Computed values

DFT (r2SCAN) gives the In2GeS(110) surface [I-42d] (4.2 Å thick film) a calculated band-gap energy of 1.60 eV.